First-principles data

| formula | space group | case | method | remark | binding energy of interstitial Cl to the vacancy (positive if they attract, without zero-point energy) [eV] | binding energy of interstitial Cl to the vacancy (positive if they attract, with zero-point energy from r2SCAN) [eV] |
|---|---|---|---|---|---|---|
| Ti2CN | I41/amd | Cl trapped at a vacancy of Ti, Cl next to 5 Ti and 4 C and 5 N, host C displaced off the lattice sites | RPBE on rescaled r2SCAN geometries | not checked against measurements; the lowest interstitial has a host atom off its site, which may take a high barrier to reach; in the undisturbed crystal it would dissolve less, bind to vacancies much more strongly and perhaps move faster; the small cell strains the interstitial, raising its energy | 5.36 | 5.37 |